Calculated properties

[DFT (r2SCAN)] CuSiO2F2 (Cmcm): largest site-resolved magnetic moment = 0.71 Bohr magnetons, spontaneous magnetization = 0.00 T, min(E_non-FM) − E_FM = -15 meV per magnetic atom
[r²SCAN+rVV10] FeO₅Sr₄ (No. 47): largest site-resolved magnetic moment = 3.22 Bohr magnetons, spontaneous magnetization = 0.00 T, min(E_non-FM) − E_FM = -109 meV per magnetic atom
[DFT (r2SCAN)] Fe₂NiRh₄Sn (No. 139): largest site-resolved magnetic moment = 3.41 Bohr magnetons, spontaneous magnetization = 1.04 T, absolute value of the spin polarization at E_F = 70 %, min(E_non-FM) − E_FM = 27 meV per magnetic atom
[DFT (PBE)] Si₂U₃ (No. 55): largest site-resolved magnetic moment = 0.51 Bohr magnetons, spontaneous magnetization = 0.22 T, absolute value of the spin polarization at E_F = 0.0 %, min(E_non-FM) − E_FM = 101 meV per magnetic atom
[DFT (r2SCAN)] Al₂EuMg₂N₄ (No. 8): largest site-resolved magnetic moment = 6.76 Bohr magnetons, spontaneous magnetization = 0.74 T, min(E_non-FM) − E_FM = 3 meV per magnetic atom
[DFT (PBEsol)] CoF₆Pb (No. 148): largest site-resolved magnetic moment = 0.67 Bohr magnetons, spontaneous magnetization = 0.10 T, absolute value of the spin polarization at E_F = 100 %, min(E_non-FM) − E_FM = 16 meV per magnetic atom
[DFT (r2SCAN)] CuF₅Na₃ (No. 15) (remark: the magnetic order is undecided): largest site-resolved magnetic moment = 0.74 Bohr magnetons, spontaneous magnetization = 0.10 T, min(E_non-FM) − E_FM = 0.0 meV per magnetic atom
[DFT (PBE)] Fe₂Hf₅O₁₂ (No. 2): largest site-resolved magnetic moment = 3.31 Bohr magnetons, spontaneous magnetization = 0.00 T, absolute value of the spin polarization at E_F = 0.0 %, min(E_non-FM) − E_FM = -1 meV per magnetic atom
[r²SCAN+rVV10] F₂HgTa₃Ti₂ (No. 12) (remark: the magnetic order is undecided): largest site-resolved magnetic moment = 0.09 Bohr magnetons, spontaneous magnetization = 0.03 T, absolute value of the spin polarization at E_F = 0.0 %, min(E_non-FM) − E_FM = 0.0 meV per magnetic atom
[DFT (r2SCAN)] NaO₅OsSi (No. 15): largest site-resolved magnetic moment = 1.11 Bohr magnetons, spontaneous magnetization = 0.00 T, min(E_non-FM) − E_FM = -222 meV per magnetic atom
[r²SCAN+U] Cr₅Cs₁₂F₇O₁₆ (No. 5) (remark: the magnetic order is undecided): largest site-resolved magnetic moment = 2.42 Bohr magnetons, spontaneous magnetization = 0.04 T, min(E_non-FM) − E_FM = 0.0 meV per magnetic atom
[hybrid DFT (HSE06)] CuF₆Rh (No. 148): largest site-resolved magnetic moment = 1.21 Bohr magnetons, spontaneous magnetization = 0.25 T, min(E_non-FM) − E_FM = 20 meV per magnetic atom
[DFT (r2SCAN)] H₂MnNa₂O (No. 14): largest site-resolved magnetic moment = 3.58 Bohr magnetons, spontaneous magnetization = 0.00 T, min(E_non-FM) − E_FM = -208 meV per magnetic atom
[DFT (r2SCAN)] Sr3Bi2Co2O9 (Imm2): largest site-resolved magnetic moment = 2.52 Bohr magnetons, spontaneous magnetization = 0.00 T, absolute value of the spin polarization at E_F = 0.0 %, min(E_non-FM) − E_FM = -167 meV per magnetic atom
[DFT (r2SCAN)] HfNiB2 (Pnma) (remark: the magnetic order is undecided): largest site-resolved magnetic moment = 0.19 Bohr magnetons, spontaneous magnetization = 0.07 T, absolute value of the spin polarization at E_F = 37 %, min(E_non-FM) − E_FM = 4 meV per magnetic atom
[DFT (r2SCAN)] MgMn₃Rh₄Te₄ (No. 115): largest site-resolved magnetic moment = 4.04 Bohr magnetons, spontaneous magnetization = 0.00 T, absolute value of the spin polarization at E_F = 0.0 %, min(E_non-FM) − E_FM = -6 meV per magnetic atom